DFT results

PBE0-D3(BJ) gives gaseous GeCl3(OMe) a molecular dipole of 1.65 D, an energy of the highest occupied molecular orbital of -8.97 eV, a computed ΔE$_{HOMO}$-LUMO of 7.07 eV, an E$_{ZPVE}$ of 122.4 kJ/mol, a S° at T = 298 K of 399 J/(mol K) and a harmonic frequency of the strongest IR band of 1094 1/cm.
PBEsol on r2SCAN geometries predicts that Ir-site Mo at the (111) ISF in Ir [Fm$\bar{3}$m] (remark: not checked against measurements) has a segregation energy at the site closest to the fault plane (negative = bound) of -0.262 eV.